Calculated properties

An In atom (with a share of the trapped electrons; neighbours O at 2.16, 2.19 and 2.28 Å; nearest metal In at 2.95 Å; 2.47 Å from the defect) at interstitial H (charge -1; as a hydroxyl; nearest metals Zn at 2.4 Å, In at 2.5 Å, In at 2.5 Å, Ga at 2.7 Å and Ga at 2.7 Å) in a-In–Ga–Zn–O with cation ratio In:Ga:Zn = 2:3:1 was studied in HSE06 ΔSCF on r2SCAN geometries (remark: not checked against measurements; a learned potential made the glass; metals trap two of the electrons, and in HSE06 such forms are almost never as stable as charge +1; without the cell's charged background, about 0.2 eV higher per unit of positive charge), where its In 3d core-level binding energy shift relative to the In average in the defect-free film equals -0.44 eV.
Within r2SCAN ΔSCF, an In atom (with a share of the trapped electrons; neighbours O at 2.13, 2.13 and 2.18 Å; nearest metal Ga at 2.65 Å; 3.42 Å from the defect) at interstitial H (charge -1; as a hydroxyl; nearest metals Zn at 2.5 Å, Zn at 2.7 Å, Zn at 2.8 Å, Zn at 2.8 Å and Ga at 3.0 Å) in a-In–Ga–Zn–O with cation ratio In:Ga:Zn = 1:1:4 (remark: not checked against measurements; a learned potential made the glass; metals trap two of the electrons, and in HSE06 such forms are almost never as stable as charge +1; without the cell's charged background, about 0.2 eV higher per unit of positive charge) is found to have an In 3d core-level binding energy shift relative to the In average in the defect-free film of 0.13 eV.
An In atom (neighbours O at 2.10, 2.20, 2.25 and 2.27 Å; H at 1.78 Å; nearest metal Zn at 2.95 Å; 1.78 Å from the defect) at an O vacancy holding one H (charge -1; as H on metal; the missing O was bonded to 1 In, 1 Ga and 2 Zn; nearest metals Zn at 1.5 Å, Ga at 1.7 Å, Zn at 2.0 Å, In at 2.6 Å and Ga at 3.5 Å) in a-In–Ga–Zn–O with cation ratio In:Ga:Zn = 1:3:6 was studied in LAK ΔSCF on r2SCAN geometries (remark: not checked against measurements; a learned potential made the glass; metals trap two of the electrons, and in HSE06 such forms are almost never as stable as charge +1; without the cell's charged background, about 0.2 eV higher per unit of positive charge), where its In 3d core-level binding energy shift relative to the In average in the defect-free film equals -0.17 eV.
An In atom (neighbours O at 2.05, 2.11, 2.11, 2.12 and 2.47 Å; nearest metal Ga at 3.35 Å; 2.91 Å from the defect) at interstitial H (charge +1; as a hydroxyl; nearest metals Ga at 2.4 Å, In at 2.6 Å, In at 2.7 Å, In at 2.9 Å and In at 3.1 Å) in amorphous ternary oxide containing indium and gallium in a mole ratio of 3 to 1 was studied in HSE06 ΔSCF on r2SCAN geometries (remark: not checked against measurements; a learned potential made the glass; without the cell's charged background, about 0.2 eV higher per unit of positive charge), where its In 3d core-level binding energy shift relative to the In average in the defect-free film equals 0.19 eV.
Within r2SCAN ΔSCF, an In atom (with a share of the trapped electrons; neighbours O at 2.11, 2.22, 2.35, 2.45 and 2.49 Å; nearest metal In at 2.74 Å; 5.95 Å from the defect) at interstitial H (charge -1; as a hydroxyl; nearest metals Ga at 2.3 Å, Zn at 2.5 Å, Zn at 3.0 Å, In at 3.2 Å and Zn at 3.4 Å) in a-In–Ga–Zn–O with cation ratio In:Ga:Zn = 1:3:2 (remark: not checked against measurements; a learned potential made the glass; metals trap two of the electrons, and in HSE06 such forms are almost never as stable as charge +1; without the cell's charged background, about 0.2 eV higher per unit of positive charge) is found to have an In 3d core-level binding energy shift relative to the In average in the defect-free film of -0.77 eV.
Within HSE06 ΔSCF on r2SCAN geometries, an In atom (with a share of the trapped electrons; neighbours O at 2.17, 2.21, 2.34, 2.51 and 2.58 Å; nearest metal In at 3.06 Å; 2.91 Å from the defect) at interstitial H (charge -1; as a hydroxyl; nearest metals In at 2.3 Å, Zn at 2.4 Å, In at 2.5 Å, In at 2.7 Å and In at 2.9 Å) in a-In–Ga–Zn–O with cation ratio In:Ga:Zn = 10:1:1 (remark: not checked against measurements; a learned potential made the glass; it may ionize in a larger cell; metals trap two of the electrons, and in HSE06 such forms are almost never as stable as charge +1; includes a lasting rearrangement of the glass; without the cell's charged background, about 0.2 eV higher per unit of positive charge) is found to have an In 3d core-level binding energy shift relative to the In average in the defect-free film of -0.75 eV.
An In atom (neighbours O at 2.12, 2.20, 2.22, 2.26 and 2.44 Å; H at 1.81 Å; nearest metal Zn at 3.19 Å; 1.8 Å from the defect) at interstitial H (charge -1; as H on metal; nearest metals In at 1.8 Å, Zn at 2.2 Å, Zn at 2.5 Å, In at 2.7 Å and In at 3.0 Å) in amorphous ternary oxide containing indium and zinc in a mole ratio of 2 to 1 was studied in r2SCAN ΔSCF (remark: not checked against measurements; a learned potential made the glass; usually not the lowest form at this charge; includes a lasting rearrangement of the glass; without the cell's charged background, about 0.2 eV higher per unit of positive charge), where its In 3d core-level binding energy shift relative to the In average in the defect-free film equals -0.26 eV.
An In atom (with a share of the trapped electrons; neighbours O at 2.17, 2.26, 2.30 and 2.36 Å; nearest metal Zn at 2.75 Å; 2.96 Å from the defect) at interstitial H (charge -1; as a hydroxyl; nearest metals In at 2.5 Å, In at 2.6 Å, Zn at 2.6 Å, Zn at 2.7 Å and Zn at 2.7 Å) in a-In–Ga–Zn–O with cation ratio In:Ga:Zn = 3:1:2 was studied in r2SCAN ΔSCF (remark: not checked against measurements; a learned potential made the glass; metals trap two of the electrons, and in HSE06 such forms are almost never as stable as charge +1; includes a lasting rearrangement of the glass; without the cell's charged background, about 0.2 eV higher per unit of positive charge), where its In 3d core-level binding energy shift relative to the In average in the defect-free film equals -0.32 eV.
The nearest metal to an H on metal at interstitial H (charge -1) in a-In–Ga–Zn–O with cation ratio In:Ga:Zn = 3:2:1 was studied in r2SCAN ΔSCF (remark: not checked against measurements; a learned potential made the glass; without the cell's charged background, about 0.2 eV higher per unit of positive charge; some sites aren't minima in HSE06; some sites include a lasting rearrangement of the glass; most sites probably have a lower form), where its In 3d ⟨ΔE_b⟩ over 16 In sites (zero at the mean In binding energy of the film without defects) equals -0.08 eV, its In 3d CLS (min. of 16 In sites, site BE minus average In BE in the defect-free film) equals -0.79 eV, its XPS binding-energy shift of In 3d from the indium average in the defect-free film (highest value among 16 sites where the probed atom is In) equals 0.37 eV, its In 3d XPS binding energy shift from the indium average of the defect-free film, mean of the 5 sites coordinated to 4 O and 1 H equals -0.15 eV and its In 3d XPS binding energy shift from the indium average of the defect-free film, mean of the 10 sites coordinated to 5 O and 1 H equals -0.03 eV.
An In atom (neighbours O at 2.06, 2.13, 2.13, 2.14 and 2.23 Å; nearest metal In at 3.14 Å; 2.22 Å from the defect) at an O vacancy (charge +2; the missing O was bonded to 2 In and 1 Ga; nearest metals Ga at 2.1 Å, In at 2.2 Å, In at 2.3 Å, In at 3.1 Å and Zn at 3.4 Å) in a-In–Ga–Zn–O with cation ratio In:Ga:Zn = 3:1:1 was studied in LAK ΔSCF on r2SCAN geometries (remark: not checked against measurements; a learned potential made the glass; without the cell's charged background, about 0.2 eV higher per unit of positive charge), where its In 3d core-level binding energy shift relative to the In average in the defect-free film equals 0.21 eV.
An In atom (neighbours O at 2.11, 2.11, 2.18, 2.18, 2.19 and 2.27 Å; nearest metal Zn at 3.10 Å) in amorphous ternary oxide containing indium and zinc in a mole ratio of 1 to 2 (defect-free, quenched sample 3) was studied in LAK ΔSCF on r2SCAN geometries (remark: not checked against measurements; a learned potential made the glass), where its In 3d core-level binding energy shift relative to the In average in the defect-free film equals -0.50 eV.
Substitutional selenium on the phosphorus site in zinc-blende InP in #216 (charge +1, atom: In with 3 P at 2.53 Å and 1 Se at 2.72 Å, 2.7 Å from the defect) was studied in r2SCAN ΔSCF (remark: such values missed their lab check, which had only other elements; one k-point can split like atoms by about 0.3 eV), where its In 3d binding energy shift with respect to the pristine bulk equals 0.54 eV, its initial-state contribution to the In 3d core-level shift relative to the perfect crystal equals 0.50 eV and its ΔE_B(In 3d) due to final-state effects (vs. the pristine host) equals 0.04 eV.
A defect pair of substitutional hafnium on the indium site and substitutional nitrogen on the oxygen site in bixbyite In2O3 in #206 (charge 0, on the In site with 6 O at 2.13 to 2.23 Å, atom: In with 1 N at 2.13 Å and 5 O at 2.17 to 2.27 Å, 2.1 Å from the defect) was studied in PBEsol ΔSCF on r2SCAN geometries (remark: such values missed their lab check, which had only other elements), where its In 3d binding energy shift with respect to the corresponding site in the pristine bulk equals -0.27 eV and its In 3d binding energy minus its site-averaged value in the defect-free lattice equals -0.26 eV.
An In atom (with a share of the trapped electrons; neighbours O at 2.16, 2.17, 2.22, 2.26 and 2.30 Å; nearest metal In at 3.03 Å; 1.9 Å from the defect) at an O vacancy with one H 2.4 Å away (charge -1; as H on metal; the missing O was bonded to 3 In and 1 Ga; the metals nearest to the vacant site are Ga at 1.4 Å, In at 1.9 Å, In at 2.1 Å, In at 2.5 Å and Ga at 3.4 Å) in amorphous InGaZnO4 (a-InGaZnO4) was studied in LAK ΔSCF on r2SCAN geometries (remark: not checked against measurements; a learned potential made the glass; it may ionize in a larger cell; metals trap two of the electrons, and in HSE06 such forms are almost never as stable as charge +1; without the cell's charged background, about 0.2 eV higher per unit of positive charge), where its In 3d core-level binding energy shift relative to the In average in the defect-free film equals -0.32 eV.
Within HSE06 ΔSCF on r2SCAN geometries, an In atom (neighbours O at 2.08, 2.16, 2.20 and 2.29 Å; H at 1.73 Å; nearest metal In at 3.26 Å; 1.73 Å from the defect) at two interstitial H from a split H2 (charge 0; as one H on metal and a hydroxyl; the metals nearest to either H are In at 1.7 Å, Ga at 2.5 Å, In at 2.7 Å, In at 2.8 Å and In at 3.0 Å) in amorphous ternary oxide containing indium and gallium in a mole ratio of 2 to 1 (remark: not checked against measurements; a learned potential made the glass) is found to have an In 3d core-level binding energy shift relative to the In average in the defect-free film of -0.10 eV.
In on Hf's site next to Zr on Hf's site in monoclinic HfO2 in P21/c (charge -1, atom: In with 7 O at 2.10 to 2.39 Å, part of the defect) was studied in HSE06 ΔSCF on r2SCAN geometries (remark: such values missed their lab check, which had only other elements), where its ΔE_B(In 3d) relative to In_Hf (q = -1) equals 0.02 eV.
Within HSE06 ΔSCF, an In atom (bonded to 4 O at 2.16 to 2.34 Å and 1 Ga at 2.77 Å; 1.9 Å from the defect's centre; 6.3 Å into the amorphous InGaZnO4 from the other interface) at an O vacancy (charge 0; 6.3 Å into the amorphous InGaZnO4 from the interface) in a stack of amorphous HfO2 on amorphous InGaZnO4 (remark: atoms' shifts narrowly missed their lab check; one small model of the interface; includes a wider rearrangement of the stack) is found to have a ΔE_B(In 3d) referenced to the average line position inside the a-InGaZnO4 layer without the defect of 0.01 eV.
An In atom (with a share of the trapped electrons; neighbours O at 2.05, 2.11 and 2.18 Å; nearest metal Zn at 2.73 Å; 1.8 Å from the defect) at an O vacancy (charge 0; the missing O was bonded to 1 In and 3 Zn; nearest metals Zn at 1.7 Å, In at 1.8 Å, Zn at 2.1 Å, Zn at 2.2 Å and Zn at 3.2 Å) in amorphous ternary oxide containing indium and zinc in a mole ratio of 1 to 5 was studied in r2SCAN ΔSCF (remark: not checked against measurements; a learned potential made the glass; includes a lasting rearrangement of the glass), where its In 3d core-level binding energy shift relative to the In average in the defect-free film equals 0.02 eV.
A defect pair of substitutional aluminum on the gallium site and substitutional indium on the gallium site in wurtzite GaN in #186 (charge 0, atom: In with 4 N at 2.11 Å, part of the defect) was studied in HSE06 ΔSCF on r2SCAN geometries (remark: such values missed their lab check, which had only other elements), where its ΔE_B(In 3d) relative to In_Ga (q = 0) equals 0.02 eV.
The metal atom (of those within 4 Å) whose 1s level changes most at an O vacancy (charge +2) in a-In–Ga–Zn–O with cation ratio In:Ga:Zn = 2:1:1 was studied in HSE06 ΔSCF on r2SCAN geometries (remark: not checked against measurements; a learned potential made the glass; without the cell's charged background, about 0.2 eV higher per unit of positive charge; some sites include a lasting rearrangement of the glass), where its In 3d ⟨ΔE_b⟩ over 17 In sites (zero at the mean In binding energy of the film without defects) equals 0.45 eV, its In 3d CLS (min. of 17 In sites, site BE minus average In BE in the defect-free film) equals -0.80 eV, its XPS binding-energy shift of In 3d from the indium average in the defect-free film (highest value among 17 sites where the probed atom is In) equals 0.92 eV and its average In 3d binding energy shift of the 9 In atoms coordinated by 5 O, with respect to the In average in the defect-free film equals 0.43 eV.
An In atom (neighbours O at 2.16, 2.16, 2.19, 2.24, 2.32 and 2.50 Å; nearest metal Zn at 2.99 Å) in a-In–Ga–Zn–O with cation ratio In:Ga:Zn = 1:2:1 (defect-free, quenched sample 7) was studied in LAK ΔSCF on r2SCAN geometries (remark: not checked against measurements; a learned potential made the glass), where its In 3d core-level binding energy shift relative to the In average in the defect-free film equals 0.63 eV.
An In atom (bonded to 4 O at 2.04 to 2.20 Å and 2 F at 2.30 to 2.37 Å; bonded to the added F; 4.4 Å into the amorphous In2O3 from the interface) at an O vacancy with added 2 F (charge 0; 5.5 Å into the amorphous In2O3 from the interface) in a stack of amorphous HfO2 on amorphous In2O3 was studied in PBEsol ΔSCF on HSE06 geometries (remark: atoms' shifts narrowly missed their lab check; one small model of the interface; includes a wider rearrangement of the stack), where its ΔE_B(In 3d) referenced to the average line position inside the a-In2O3 layer without the defect equals 0.23 eV, its initial-state part of ΔE_B(In 3d) w.r.t. the mean E_B of interior sites in amorphous In2O3 with the defect absent equals 0.13 eV and its core-hole relaxation contribution to the In 3d chemical shift vs. the defect-free a-In2O3 interior average equals 0.10 eV.
An In atom (bonded to 5 O at 2.08 to 2.26 Å; 5.6 Å from the defect's centre; 1.1 Å into the amorphous InGaZnO4 from the interface) at an O vacancy with added H (charge +3; 0.4 Å into the amorphous InGaZnO4 from the interface) in a stack of bilayer of a-Al2O3 on top of a-InGaZnO4 was studied in r2SCAN ΔSCF on HSE06 geometries (remark: atoms' shifts narrowly missed their lab check; one small model of the interface; includes a wider rearrangement of the stack; an unsure alignment; atoms move off their sites; the passivant doesn't stay bonded at the defect), where its In 3d core-level shift relative to the same atom in the defect-free structure equals 0.73 eV.